{"compound": "Sm(OH)2Br", "space_group": "P21/m", "method": "HSE06+D3", "remark": "4f levels left out", "calculated energy gap [eV]": 5.37}
{"compound": "FeTi2O5", "space_group": "Cmcm", "method": "HSE06", "calculated Eg (direct) [eV]": 1.83}
{"compound": "Mg2ZrN2", "space_group": "P-3m1", "method": "rev-vdW-DF2", "formation energy from the elements [eV per atom]": -1.17}
{"compound": "ZrMn4Si2", "space_group": "P42/mnm", "method": "r2SCAN", "V/N [Å³ per atom]": 14.2}